Crystal & System & Theory & Remark & Result \\
\hline
an α-In2Se3-type monolayer of Al2Se3 & in a form with sixfold metals and the middle anion off-centre, on the polar form's lattice & DFT (LDA) & not checked against measurements & E − E$_{polar}$ 29.33 meV per 5-atom cell \\
an α-In2Se3-type monolayer of AlInS2Se (S-Al-Se-In-S from the bottom) & the polar form is the one with its fourfold metal below, in a form with sixfold metals and the middle anion off-centre, on its own relaxed lattice & DFT-PBEsol & not checked against measurements & E − E$_{polar}$ -111.25 meV per 5-atom cell \\
monolayer of In$_{2}$Se$_{2}$Te adopting the α-In$_{2}$Se$_{3}$ structure, layer sequence Se–In–Te–In–Se from top to bottom & in a form that is polar, but stacked as AbBaC, on the polar form's lattice & DFT (LDA) & not checked against measurements; rough, as the gap is nearly or fully closed; the gap closes away from the polar form, so it's sensitive to the k-mesh & E − E$_{polar}$ 7.62 meV per 5-atom cell \\
monolayer α-In$_{2}$Se$_{3}$-type Al$_{2}$SeTe$_{2}$ whose planes run Se, Al, Te, Al, Te from the bottom & reversed form, fourfold metal above, in the cell of the polar form with fourfold metal below & HSE06 on r2SCAN+rVV10 geometries & not checked against measurements & E − E$_{polar}$ 81.70 meV per 5-atom cell; electric potential of the vacuum above relative to the vacuum below 1.776 V \\
an α-In2Se3-type monolayer of Ga2Te3 & in a form with both metals fourfold, on the polar form's lattice & DFT (r2SCAN) & not checked against measurements; the gap closes away from the polar form, so it's sensitive to the k-mesh; the polar form is unstable & E − E$_{polar}$ -133.99 meV per 5-atom cell \\
single quintuple layer of AlGaSe$_{3}$ in the α-In$_{2}$Se$_{3}$ type with Se-Al-Se-Ga-Se atomic sheets from the bottom & relative to the polar form with its fourfold metal at the bottom, AbCaB form (both metals sixfold, middle anion centred), own relaxed lattice & DFT (LDA) & not checked against measurements & E − E$_{polar}$ -18.30 meV per 5-atom cell \\
monolayer α-In$_{2}$Se$_{3}$-type Ga$_{2}$SeTe$_{2}$ whose planes run Se, Ga, Te, Ga, Te from the bottom & relative to the polar form with its fourfold metal at the bottom, AbCaB form (both metals sixfold, middle anion centred), own relaxed lattice & DFT (LDA) & not checked against measurements; rough, as the gap is nearly or fully closed; the gap closes away from the polar form, so it's sensitive to the k-mesh & E − E$_{polar}$ 51.27 meV per 5-atom cell \\
single quintuple layer of GaInSe$_{3}$ in the α-In$_{2}$Se$_{3}$ type with Se-Ga-Se-In-Se atomic sheets from the bottom & AbBaC-stacked polar form on the polar form's lattice, the polar form being the one with its fourfold metal below & r2SCAN+rVV10 & not checked against measurements & E − E$_{polar}$ 5.92 meV per 5-atom cell \\